PrC12Br2 (space group Fmmm, orthorhombic) by r2SCAN+rVV10 => density 3.47 g/cm³, energy above competing phases 55 meV/atom, states at Fermi level 0.10 per eV per atom
famatinite Cu3SbS4 (space group I-42m) by HSE06+D3 => calculated least direct gap 0.88 eV, calculated band gap with spin-orbit coupling 0.86 eV, density 4.87 g/cm³, energy above competing phases -25 meV/atom; vs lab value: band gap 0.74 eV (famatinite, 298 K), density 4.635 g/cm³ (famatinite, 300 K)